Calculated properties

Formula & System & Theory & Remark & Axial hyperfine parameter b for platinum-195 (defined by A∥ = a + 2b) [MHz] \\
\hline
beta-silicon nitride & platinum substituting for silicon, charge +1, spin 1/2, about Cs symmetry, nucleus: Pt with 4 N at 1.84 to 2.00 Å, part of the defect and with the most spin & DD-PBE0 on HSE06 geometries & transition-metal guests' couplings missed their lab check; the orbital term is left out, and may be large & 213 \\